Computed values

bare (110) surface of NiAl, ordered monolayer of the amine C18H39N (R-NH2 → RNH2*, R = octadecyl)
functional: BEEF-vdW on rev-vdW-DF2 geometries
remark: this kind of calculation missed its lab check
packing density with the lowest energy per molecule (out of 3.46 and 4.33): 3.46 molecules/nm²